First-principles data

r2SCAN+rVV10 predicts that CdSiTe3 in R-3 has an average volume per atom of 30 Å³ per atom.
r2SCAN gives Mg6B14O26(SO4) in F23 a G of 96 GPa and a modulus of elasticity of 239 GPa.
r2SCAN gives Sc3AsSe in P4/nmm (remark: the magnetic order is undecided) a net magnetization of 0.1 μ_B/atom.
Boltzmann equation in PET-MAD, on a structure that the potential relaxed and DFT didn't gives Ti3WC4 in P6_3/mmc (temperature: 300) a mean frequency-normalised phonon linewidth at 300 K from MLIP-based Boltzmann transport of 0.58 %, a fractional contribution of the wave-like channel to κph at T = 300 K from the BTE using a machine-learning potential (MLP) of 0.98 %, a MLIP-BTE ratio of four-phonon to total scattering for heat-conducting modes at T = 300 K of 5.4 % and a phonon MFP at 50% of cumulative κL at 300 K from the Boltzmann transport equation with an MLIP of 39.2 nm.
r2SCAN gives Ta31Sb5Se4 in P4 (remark: the magnetic order is undecided) a largest local moment of 0.20 Bohr magnetons, a saturation magnetization of 0.01 T, a magnitude of the spin polarization at the Fermi level of 0.00 % and an energy of the lowest non-ferromagnetic order relative to the ferromagnetic state of 0.0 meV per magnetic atom.
r2SCAN gives a (010)-oriented Cu7HfTa7TcN16 surface in C2/m a specific surface energy of 1.3 J/m².
r2SCAN+rVV10 gives Li8Ge2TeSe7 in Pm an incompressibility of 24 GPa.
r2SCAN+D4 predicts that a (011)-oriented Au5Bi2Sb4 surface in C2/c has a specific surface energy of 0.6 J/m².
r2SCAN+U gives Ca5V3O13 in P-3 (no spin) a formation enthalpy of -3.0 eV atom⁻¹.
HSEsol gives pyrochlore La2Hf2O7 in Fd-3m a theoretical VBM–CBM gap of 5.8 eV. In the lab, La2Hf2O7 (pyrochlore, Fd-3m) shows an optical gap of 5.55 eV (film, indirect, annealed at 950 C, transmittance Tauc plot).
r2SCAN+rVV10 gives Hf6Ge7Se7 in P4/nmm an elongation ratio of the Wulff shape of 1, a flatness of the equilibrium crystal shape of 4.08, a fraction of the Wulff shape covered by the predominant {hkl} family of 67 %, a mean surface energy of the equilibrium morphology of 0.59 J/m², a formation energy of a 5-nanometer particle of -0.851 eV atom⁻¹ and an equilibrium crystal shape (ECS) sphericity Ψ of 0.67.
r2SCAN gives LaAl(BO3)2 in R-3 a G of 62 GPa and a modulus of elasticity of 164 GPa.
PBEsol, with faces that a learned potential relaxed and DFT didn't predicts that KGaSi2Te6 in I4/mcm has a formation energy of a 5 nm nanoparticle from MLIP-relaxed slabs (no DFT relaxation) of -0.196 eV atom⁻¹.
r2SCAN+rVV10 gives the (110) surface of MgZnBeTe3 in Cc a specific surface energy of 0.4 J/m².
r2SCAN gives Ti8IrPt7Ge8 in Imm2 (remark: the magnetic order is undecided) a net magnetization of 0.0 μ_B/atom.
r2SCAN predicts that germanium(IV) selenide in P4_2/nmc has a theoretical VBM–CBM gap of 1.2 eV. In experiments on GeSe2 (amorphous), the optical gap is 2.25 eV.
a search for surface states (r2SCAN+rVV10) predicts that MgCdBe2Te4 in Pc (remark: may differ on a face or cut of like energy) has a theoretical energy range of the band gap covered by surface states of 0.15 eV, a theoretical in-gap extent of occupied surface states above the bulk VBM of 0.00 eV and a theoretical energy depth to which empty surface states extend into the bandgap of 0.15 eV.
r2SCAN+rVV10 predicts that SrLu2HfS6 in C2/m has a net magnetization of 0.0 μ_B/atom.
r2SCAN predicts that CaHf2ZrN4 in P2/m has a net magnetization of 0.0 μ_B/atom.
HSE06 gives Cu2GeO3 in Cc an average volume per atom of 13 Å³ per atom.
r2SCAN gives a (310)-oriented YPd surface in Pnma an E_vac − EF of 3.3 eV.
r2SCAN predicts that the (10-1) facet of K2(NO2)(NO3) in P1 has a specific surface energy of 0.2 J/m².
r2SCAN gives Hf3Cu4Sn4 in Cm a formation enthalpy of -0.2 eV atom⁻¹.
r2SCAN gives half-Heusler TaPtGa a net magnetization of 0.0 μ_B/atom.